Calculated properties

1. AgHg2AlS4 (space group I-42m), (100) surface, 8.6 Å film: GGA-PBEsol valence band maximum below the vacuum level 6.26 eV